LaSc4InN6 (C2/m) was studied in r²SCAN, where its volume equals 13 Å³/atom.